Calculated properties

- tetragonal ScAl₅N₆ (P4̄m2, no. 115), (110) plane strained biaxially by +1.6%, remaining dimensions unchanged: DFT-PBEsol E(ε) − E(0) 6.925 meV per atom, mean in-plane stress σ_∥ (positive = tensile) 6.260 GPa
- hexagonal BaHOBr (P6₃mc, no. 186): vdW-DF2 (remark: without LO-TO splitting) highest optical phonon frequency at Γ 3458 1/cm